Calculated properties

crystal & case & method & remark & quadrupole coupling C_Q of ¹⁷O [MHz] \\
\hline
amorphous InGaZnO4 of low density (5.24 g/cm³) & O atom (bonded to 1 In, 1 Ga and 1 Zn at 1.84 to 2.08 Å), defect-free, quenched sample 6 & LAK on r2SCAN geometries & such values missed their lab check; a learned potential made the glass & 4.42 \\